Q: What does MS0 give for the (101) surface of LaRhGeO (P4/nmm) (11.1 Å film) (remark: doubtful: it includes the strain energy of another functional's geometry)?
A: The surface energy is 1.33 J/m².

Q: What does DFT-r2SCAN give for the (110) surface of TaCoCuAl (P4mm) (6.0 Å film)?
A: The surface energy is 2.09 J/m².